Computed values

formula; symmetry; theory; remark; result
perovskite-type rubidium niobate; #38; DFT-PBEsol; -; calculated smallest direct gap 2.984 eV
CaCu5-type YCu5; P6/mmm; optB88-vdW; doubtful: the average over energy may be far from the value at the Fermi level itself, and can even change the other way; density of states within about 0.2 eV of the Fermi level 0.537 states/eV per atom